{"compound": "CH2CCHCCH on the (001) face of Al/Cu-terminated η2-CuAl in the b < c < a setting", "method": "r2SCAN+rVV10//rev-vdW-DF2", "remark": "the same calculation in rev-vdW-DF2 missed its lab check", "adsorption energy (negative if bound) [eV]": -3.07, "formation energy (against CH4(g) and H2(g)) [eV]": 7.27}
{"compound": "pristine (-111) facet of m-HfO2", "system": "surface Hf atom (bonded to 6 O, and to Cl of the adsorbate; 1.3 Å below the adsorbate-free surface's top heavy atom; one of 3 alike) beside the adsorbed product of the step TiCl3* → TiCl2* + Cl* (earlier: TiCl4 dissociates at its bond to Cl), adsorbed at an areal density of 0.76/nm²", "method": "r2SCAN on r2SCAN+rVV10 geometries", "remark": "the product may have lower forms", "Bader charge of Hf (ground state) [e]": 2.62, "Bader charge of Hf (with the core hole, counting its charge) [e]": 2.74, "range of the initial-state Hf 4f7/2 shifts over the like atoms (highest less lowest) [eV]": 0.35}
{"compound": "bare Si0.5Ge0.5(100) in the p(2×2) buckled-dimer reconstruction", "system": "O atom (bonded to 2 Si of the surface) of adsorbed atomic O, adsorbed at an areal density of 0.82/nm²", "method": "PBEsol ΔSCF on r2SCAN+rVV10 geometries", "remark": "one random arrangement of the alloy; a bond of the surface opens", "core-level O 1s binding energy (from the vacuum level of the adsorbate-free surface, calibrated to one measured line) [eV]": 536.09}
{"compound": "bixbyite In2O3", "space_group": "Ia-3", "system": "Te on O's site, charge +1, spin 1/2, about C1 symmetry, nucleus: In with 6 O at 2.13 to 2.22 Å, 5.51 Å from the atom with the most spin", "method": "HSE", "remark": "this charge is never the stable one; the isotropic part lacks core polarization", "isotropic ¹¹⁵In hyperfine coupling a [MHz]": 48.7, "axial ¹¹⁵In hyperfine coupling b (A∥ = a + 2b) [MHz]": 1.61}